We ran DFT (r2SCAN) on In-site Sn (SnIn) (site 2 of 3) in Au1 Bi1 In4 Ni6 in P-6m2 (1-in-12 replacement) and found that its substitution energy E_sub is 0.02 eV.
We ran Stillinger-Weber (force field) on ordered Cd0.2Hg0.8S0.2Te0.8 in Imm2 and found that its atomic volume is 31.8 A^3/atom.
When Ba1 Cu1 Si1 (001) in P213 (9.8 Å thick layer) is calculated with r2SCAN+SOC, the calculated VBM–CBM gap is 0.00 eV.
We ran r2SCAN+D4 on Ag2 Ca1 In1 (10-10) in P63/mmc (12.3 Å thick layer) and found that its work function is 3.28 eV.
We ran DFT (PBEsol) on Cr1 Pd8 (100) in I4/mmm (8.2 Å thick layer) (remark: not the ground state) and found that its work function is 4.89 eV.
We ran SevenNet-0 (machine-learned potential) on Mo1 Pt4 Rh4 in I4/mmm and found that its atomic volume is 15.1 A^3/atom.
When a neutral Pt vacancy (site 1 of 4) in Pt4S5Te3 in Pm (24-atom cell, from the pure elements) is calculated with rVV10, the defect formation energy is 2.48 eV.
We ran DFT (r2SCAN) on Sr3Ga2As4 in C2/m and found that its electronic DOS in a window of about ±0.4 eV centered on the Fermi energy is 0.069 states/eV per atom.
When the (101) surface of Zr4NiAg in P4/mcc (4.1 Å film) is calculated with DFT (PBEsol), the work function is 3.66 eV.
We ran DFT (PBEsol) on C3 Ga1 Ge3 N1 in Pm and found that its elastic Debye temperature θD is 700.3 K.
When Nb1 O5 Ta1 (010) in P21/m (7.7 Å thick layer) is calculated with DFT (r2SCAN), the calculated min. direct gap is 3.353 eV.
When a neutral Pt vacancy in La2YPt2 in P4/mbm (30-atom cell, from the pure elements) is calculated with SG4 (remark: doubtful: it includes the strain energy of another functional's geometry), the defect formation energy is 2.48 eV.
When La1 Mg1 Y1 (100) in I4mm (5.6 Å thick layer) is calculated with hybrid DFT (HSE06), the electronic DOS in a window of about ±0.2 eV centered on the Fermi energy is 0.954 states/eV per atom.
We ran r2SCAN+D3(BJ)-ATM on a neutral O interstitial (O_i) in Mg1 Rh4 Sr1 in F-43m (24-atom supercell) and found that its electronic DOS in a window of about ±0.4 eV centered on the Fermi energy is 0.929 states/eV per atom.
When a neutral W vacancy (VW) (next to 1 Mo, 3 Nb and 4 W) in Mo2 Nb2 W3 in R-3m (28-atom supercell) is calculated with DFT (r2SCAN), the electronic DOS in a window of about ±0.4 eV centered on the Fermi energy is 0.582 states/eV per atom.
We ran BEEF-vdW on Fe3 Mn13 in Amm2 (remark: doubtful) and found that its electronic DOS in a window of about ±0.4 eV centered on the Fermi energy is 1.268 states/eV per atom, its spin polarization around the Fermi energy is 0.04 % and its largest local spin magnetic moment μ_spin is 3.107 μB.
We ran PBEsol+SOC on a film with its surfaces parallel to the (001) planes of Cu1 Nb2 (ca. 9 Å thick, outermost niobium exchanged for chromium) and found that its electronic DOS in a window of about ±0.2 eV centered on the Fermi energy is 0.983 states/eV per atom, its largest local spin magnetic moment μ_spin is 2.124 μB and its maximum on-site orbital magnetic moment (absolute value) is 0.021 μB.
When In2Sn2BiSb in P-4m2 is calculated with PET-OMat-S (machine-learned potential), the atomic volume is 34.4 A^3/atom.
We ran hybrid DFT (HSE06) on Ba2 F2 Fe2 O1 Se2 (100) in I4/mmm (8.2 Å thick layer) and found that its electronic DOS in a window of about ±0.2 eV centered on the Fermi energy is 0.101 states/eV per atom, its spin polarization around the Fermi energy is 43.24 % and its largest local spin magnetic moment μ_spin is 3.412 μB.
We ran rev-vdW-DF2 on B2 N1 P1 in Amm2 and found that its ΔE_mix vs. Fmm2 BN and Fmm2 BP is 395.1 meV per atom.
We ran DFT-LDA on the (11-20) surface of ZrNb2MoN4 in P3m1 (7.5 Å film) (remark: doubtful: it includes the strain energy of another functional's geometry) and found that its specific surface energy is 2.71 J/m2.
When Cu2VSe2S2 in Cmm2 is calculated with MS0 (remark: doubtful: it includes the strain energy of another functional's geometry), the ΔE_mix vs. P-42m Cu2VS4 and P-42m Cu2VSe4 is -1.827 meV per atom.
We ran SCAN on CdSn5Te2S4 in C2/m (remark: doubtful: it includes the strain energy of another functional's geometry) and found that its E_form is -0.31 eV per atom.
We ran DFT (PBEsol) on O-site Cl (ClO) (next to 1 Ir and 1 W) in Ir1 Nb1 O9 W1 in P3 (1-in-27 replacement) and found that its electronic DOS in a window of about ±0.4 eV centered on the Fermi energy is 0.342 states/eV per atom.
We ran PET-OMAD-S (machine-learned potential) on Ge2 Lu2 Mg1 in P4/mbm and found that its atomic volume is 20.5 A^3/atom.
We ran r2SCAN+SOC on the (100) surface of AuCu5 in Cmmm (9.2 Å film) and found that its specific surface energy is 1.63 J/m2.
We ran DFT (PBEsol) on Ga2 La1 Pd1 Si1 (100) in Imm2 (12.5 Å thick layer) and found that its work function is 3.99 eV.
We ran hybrid DFT (HSE06) on Au3 Se4 Ta1 in P-43m and found that its calculated VBM–CBM gap is 1.22 eV.
We ran PBEsol+DMFT on a neutral F vacancy (VF) (next to 1 Mn and 2 Zn) in F4 Mn1 Zn1 in Pnc2 (24-atom supercell) (remark: not the ground state) and found that its highest long-lived on-site d-electron moment in the paramagnetic (PM) phase is 4.923 μB and its largest instantaneous d-shell magnetic moment is 4.931 μB.
We ran LDA+SOC on In-site Sn (SnIn) in ordered In0.5Al0.5P0.5As0.5 in Pmn21 (25% Sn substitution) and found that its calculated largest spacing between adjacent energy levels near the Fermi level is 0.506 eV and its calculated gap between the highest occupied and lowest unoccupied levels is 0.000 eV.
We ran r2SCAN+D3(BJ) on Mo-site W (WMo) (site 2 of 2) in Mo3 S8 Zr1 in P-6m2 (1-in-9 replacement) and found that its electronic DOS in a window of about ±0.4 eV centered on the Fermi energy is 0.136 states/eV per atom.
When ordered AlP0.5As0.5 in I-42d is calculated with DFT (r2SCAN), the mh* (harmonic average over directions) is 0.318 mₑ, the G_Hill is 48.64 GPa, the aggregate Young's modulus Y (VRH) is 122.2 GPa, the second-order elastic constant C11 is 127.7 GPa, the second-order elastic constant C12 is 61.50 GPa and the second-order elastic constant C13 is 61.69 GPa.